trigonal PbAg2Se2 (P-3m1, no. 164) by BLYP → volume 27.3 Å³ per atom
rhombohedral TiTaW2Mo4 (R-3m, no. 166) by WC → density of states within about 0.2 eV of the Fermi level 0.597 states/eV per atom